DFT results

Within PET-OMAD-S (machine-learned potential), Zn<sub>2</sub>Li (P6/mmm, No. 191) is found to have a volume of 14.3 Å3/atom.